Simulation summary

crystal, system, method, remark, result
amorphous In-Ga oxide (In:Ga = 1:1), "Ga atom (bonded to 5 O; to 4 O without the defect; 2.28 Å from the defect) at an O vacancy (charge +2; the missing O was bonded to 1 In and 2 Ga; nearest metals Ga at 1.8 Å, Ga at 2.3 Å, In at 2.5 Å, In at 3.1 Å and In at 3.4 Å)", HSE06 on r²SCAN geometries, such values missed their lab check; a learned potential made the glass, quadrupole interaction constant C_Q of the ⁷¹Ga nucleus -20.1 MHz
amorphous In-Ga-Zn-O (In:Ga:Zn = 2:3:1), "Ga atom (bonded to 4 O at 1.78 to 1.87 Å), pristine structure from quench run 4", r²SCAN with semicore states, such values missed their lab check; a learned potential made the glass, quadrupole interaction constant C_Q of the ⁷¹Ga nucleus -16.7 MHz
amorphous In-Ga-Zn-O (In:Ga:Zn = 1:3:2), "Ga atom (bonded to 5 O; 3.57 Å from the defect) at an O vacancy (charge +2; the missing O was bonded to 3 Ga and 1 Zn; nearest metals Ga at 2.1 Å, Ga at 2.3 Å, Ga at 2.3 Å, Zn at 2.4 Å and Ga at 3.0 Å)", r²SCAN, such values missed their lab check; a learned potential made the glass, quadrupole interaction constant C_Q of the ⁷¹Ga nucleus -5.3 MHz; electric field gradient asymmetry parameter 0.76
amorphous In-Ga-Zn oxide (In:Ga:Zn = 1:4:1), "Ga atom (bonded to 5 O at 1.83 to 2.18 Å), defect-free, quenched sample 5", r²SCAN with semicore states, such values missed their lab check; a learned potential made the glass, quadrupole interaction constant C_Q of the ⁷¹Ga nucleus 20.6 MHz
amorphous gallium zinc oxide with an atomic Ga:Zn ratio of 5:1, "Ga atom (bonded to 5 O; 3.70 Å from the defect) at an O vacancy (charge 0; the missing O was bonded to 2 Ga and 1 Zn; nearest metals Ga at 1.6 Å, Ga at 1.6 Å, Zn at 2.3 Å, Ga at 2.9 Å and Ga at 3.2 Å)", r²SCAN, such values missed their lab check; a learned potential made the glass, quadrupole interaction constant C_Q of the ⁷¹Ga nucleus 8.6 MHz; electric field gradient asymmetry parameter 0.84
a-InGaZnO4 model prepared by cooling at 3 K/ps, "Ga atom (neighbours O at 1.82, 1.95 and 1.98 Å; H at 1.56 Å; nearest metal Zn at 3.08 Å; 1.56 Å from the defect) at an O vacancy holding one H (charge -1; as H on metal; the missing O was bonded to 3 Ga; nearest metals Ga at 1.7 Å, Ga at 2.0 Å, Ga at 2.2 Å, Ga at 3.0 Å and Zn at 3.3 Å)", HSE06 on r²SCAN geometries, "such values missed their lab check; a learned potential made the glass; metals trap two of the electrons, and in HSE06 such forms are almost never as stable as charge +1", quadrupole interaction constant C_Q of the ⁷¹Ga nucleus 27.8 MHz; electric field gradient asymmetry parameter 0.86
amorphous gallium zinc oxide with an atomic Ga:Zn ratio of 2:1, "Ga atom (with a share of the trapped electrons; neighbours O at 1.87, 1.92 and 1.93 Å; nearest metal Ga at 2.52 Å; 1.55 Å from the defect) at an O vacancy (charge 0; the missing O was bonded to 2 Ga and 1 Zn; nearest metals Ga at 1.5 Å, Ga at 1.6 Å, Zn at 2.4 Å, Zn at 3.1 Å and Ga at 3.2 Å)", HSE06 on r²SCAN geometries, such values missed their lab check; a learned potential made the glass, quadrupole interaction constant C_Q of the ⁷¹Ga nucleus -18.6 MHz; electric field gradient asymmetry parameter 0.77
amorphous indium gallium oxide with an atomic In:Ga ratio of 3:1, "Ga atom (bonded to 4 O at 1.82 to 1.89 Å) (the higher in coupling of 2 such), pristine structure from quench run 6", LAK on r²SCAN geometries, "such values missed their lab check; a learned potential made the glass; the sign means little, as η is near 1", quadrupole interaction constant C_Q of the ⁷¹Ga nucleus 25.1 MHz
amorphous-phase Ga2O3, "Ga atom (bonded to 4 O; 3.36 Å from the defect) at an O vacancy (charge +2; the missing O was bonded to 4 Ga; nearest metals Ga at 2.1 Å, Ga at 2.2 Å, Ga at 2.3 Å, Ga at 2.5 Å and Ga at 3.4 Å)", LAK on r²SCAN geometries, such values missed their lab check; a learned potential made the glass, quadrupole interaction constant C_Q of the ⁷¹Ga nucleus 12.9 MHz
amorphous indium gallium oxide with an atomic In:Ga ratio of 1:5, "Ga atom (bonded to 4 O at 1.79 to 1.89 Å), pristine structure from quench run 4", LAK on r²SCAN geometries, such values missed their lab check; a learned potential made the glass, quadrupole interaction constant C_Q of the ⁷¹Ga nucleus 19.0 MHz
amorphous Ga-Zn oxide (Ga:Zn = 1:1), "Ga atom (bonded to 4 O; 3.17 Å from the defect) at interstitial H (charge -1; as a hydroxyl; nearest metals Zn at 2.4 Å, Ga at 2.4 Å, Zn at 2.4 Å, Zn at 2.6 Å and Ga at 3.2 Å)", LAK on r²SCAN geometries, such values missed their lab check; a learned potential made the glass; metals trap two of the electrons; includes a lasting rearrangement of the glass, quadrupole interaction constant C_Q of the ⁷¹Ga nucleus 16.4 MHz
amorphous indium gallium oxide with an atomic In:Ga ratio of 1:2, "Ga atom (bonded to 4 O and 1 H; to 5 O without the defect; 2.00 Å from the defect) at an O vacancy holding one H (charge -1; as H on metal; the missing O was bonded to 3 Ga; nearest metals Ga at 1.6 Å, Ga at 2.1 Å, Ga at 2.9 Å, In at 3.1 Å and In at 3.4 Å)", HSE06 on r²SCAN geometries, "such values missed their lab check; a learned potential made the glass; metals trap two of the electrons, and in HSE06 such forms are almost never as stable as charge +1; includes a lasting rearrangement of the glass", quadrupole interaction constant C_Q of the ⁷¹Ga nucleus -14.7 MHz
amorphous In-Ga oxide (In:Ga = 2:1), "Ga atom (bonded to 4 O at 1.82 to 1.93 Å), defect-free, quenched sample 4", r²SCAN with semicore states, such values missed their lab check; a learned potential made the glass, quadrupole interaction constant C_Q of the ⁷¹Ga nucleus -19.8 MHz
amorphous In-Ga-Zn-O (In:Ga:Zn = 1:1:2), "Ga atom (neighbours O at 1.83, 1.86 and 1.88 Å; H at 1.61 Å; nearest metal Ga at 3.05 Å; 1.61 Å from the defect) at an O vacancy holding two H (charge 0; as two H on metals; the missing O was bonded to 1 Ga and 2 Zn; nearest metals Ga at 1.9 Å, Zn at 1.9 Å, Zn at 2.1 Å, Zn at 3.1 Å and Ga at 3.3 Å)", r²SCAN, such values missed their lab check; a learned potential made the glass, quadrupole interaction constant C_Q of the ⁷¹Ga nucleus -18.8 MHz; electric field gradient asymmetry parameter 0.55
amorphous In-Ga-Zn-O (In:Ga:Zn = 3:2:1), "Ga atom (bonded to 4 O at 1.82 to 1.87 Å) (the higher in coupling of 2 such), pristine structure from quench run 6", LAK on r²SCAN geometries, such values missed their lab check; a learned potential made the glass, quadrupole interaction constant C_Q of the ⁷¹Ga nucleus 19.7 MHz
amorphous In-Ga-Zn oxide (In:Ga:Zn = 1:3:6), "Ga atom (bonded to 4 O; 2.39 Å from the defect) at an O vacancy holding one H (charge +1; as H on metal; the missing O was bonded to 2 Ga and 2 Zn; nearest metals Zn at 1.8 Å, Ga at 1.9 Å, Ga at 2.4 Å, Zn at 2.4 Å and Ga at 3.5 Å)", HSE06 on r²SCAN geometries, "such values missed their lab check; a learned potential made the glass; the sign means little, as η is near 1", quadrupole interaction constant C_Q of the ⁷¹Ga nucleus -26.8 MHz
amorphous In-Ga-Zn-O (In:Ga:Zn = 1:1:4), "Ga atom (bonded to 4 O; 2.90 Å from the defect) at interstitial H (charge -1; as a hydroxyl; nearest metals Ga at 2.5 Å, Zn at 2.6 Å, Zn at 2.6 Å, Zn at 2.9 Å and Ga at 2.9 Å)", r²SCAN, "such values missed their lab check; a learned potential made the glass; it may ionize in a larger cell; metals trap two of the electrons, and in HSE06 such forms are almost never as stable as charge +1", quadrupole interaction constant C_Q of the ⁷¹Ga nucleus 8.5 MHz; electric field gradient asymmetry parameter 0.07
amorphous In-Ga-Zn-O (In:Ga:Zn = 3:1:1), "Ga atom (bonded to 4 O at 1.82 to 1.86 Å), pristine structure from quench run 6", LAK on r²SCAN geometries, such values missed their lab check; a learned potential made the glass, quadrupole interaction constant C_Q of the ⁷¹Ga nucleus 18.2 MHz
amorphous In-Ga-Zn-O (In:Ga:Zn = 2:1:3), "Ga atom (bonded to 4 O; 3.82 Å from the defect) at an O vacancy holding one H (charge +1; as H on metal; the missing O was bonded to 1 In and 2 Zn; nearest metals Zn at 1.8 Å, In at 2.0 Å, Zn at 2.6 Å, Zn at 3.4 Å and Zn at 3.4 Å)", r²SCAN, such values missed their lab check; a learned potential made the glass, quadrupole interaction constant C_Q of the ⁷¹Ga nucleus -11.8 MHz; electric field gradient asymmetry parameter 0.60
amorphous In-Ga-Zn-O (In:Ga:Zn = 2:1:2), "Ga atom (bonded to 5 O; 3.69 Å from the defect) at interstitial H (charge +1; as a hydroxyl; nearest metals Ga at 2.4 Å, Zn at 2.4 Å, Ga at 2.9 Å, Zn at 3.0 Å and In at 3.3 Å)", r²SCAN, such values missed their lab check; a learned potential made the glass, quadrupole interaction constant C_Q of the ⁷¹Ga nucleus -19.0 MHz; electric field gradient asymmetry parameter 0.71
amorphous In-Ga-Zn oxide (In:Ga:Zn = 1:2:1), "Ga atom (bonded to 4 O; 3.48 Å from the defect) at an O vacancy holding one H (charge +1; as H on metal; the missing O was bonded to 1 In and 2 Ga; nearest metals Ga at 1.8 Å, Ga at 2.2 Å, In at 3.3 Å, In at 3.4 Å and Ga at 3.5 Å)", HSE06 on r²SCAN geometries, such values missed their lab check; a learned potential made the glass, quadrupole interaction constant C_Q of the ⁷¹Ga nucleus -13.8 MHz